According to PBEsol, BaIrPtO6 [P312] (remark: doubtful; without LO-TO splitting) has a top zone-centre optical mode of 652 cm-1. According to PBEsol, a neutral calcium-on-scandium antisite (CaSc) (site 1 of 2) in CaSc4Se5 [C2/m] (30-atom supercell) has a DOS near EF (about ±0.4 eV) of 0.465 states/eV per atom. At the LDA level, Ti5Cu3 [P4/mmm] shows a DOS near EF (about ±0.4 eV) of 0.967 states/eV per atom. At the HSE06 level, a (100) film of TiVAl2 (film thickness ca. 8 Å, Miller indices {110} in the underlying tetragonal lattice, Ga substitution at the outermost Al positions) shows a WF of 4.2 eV. At the r2SCAN+D3(BJ)+SOC level, YRu2Ga2B [P4/mmm] shows a DOS near EF (about ±0.4 eV) of 0.335 states/eV per atom. According to r2SCAN+D3(BJ)-ATM, osmium at the iridium position (OsIr) (site 2 of 2) in Mg3IrO6 [R-3] (1 in every 4 substituted) (remark: not the ground state) has an energy of substitution of -1.4 eV. At the r2SCAN+SOC level, the (010) surface of Ag2SbS3 [Imm2] (11.8 Å film) (remark: doubtful: the cell's symmetry or starting geometry may have kept it from a lower structure) shows a DOS near EF (about ±0.2 eV) of 0.196 states/eV per atom. At the LDA level, Y3Ta6ON11 [Cm] (pair in the middle configuration) (remark: doubtful: it includes the strain energy of another functional's geometry) shows a pair interaction energy E_int (negative values indicate attraction) of -0.027 eV. At the r2SCAN+rVV10 level, a sheet of alpha-TiCl3 (number of layers: 2) shows an ionization potential (IP) of 5.6 eV. At the r2SCAN+SOC level, the (10-10) surface of PdPtSb2 [P-3m1] (10.7 Å thin film) (remark: doubtful) shows a DOS near EF (about ±0.2 eV) of 0.509 states/eV per atom. At the PET-OMAD-S+D3(BJ) (machine-learned potential) level, AuHgS [C2/m] (remark: doubtful: it relaxed to a cell whose proportions differ from the given one's by over 8%) shows a lowest Γ-point phonon frequency excluding acoustic modes (imaginary reported as negative) of 46.98 cm-1. At the HSE06 level, the (110) surface of TiTaMoRh [F-43m] (6.6 Å thin film) (remark: doubtful: it includes the strain energy of another functional's geometry) shows a surface energy γ of 2.9 J/m^2.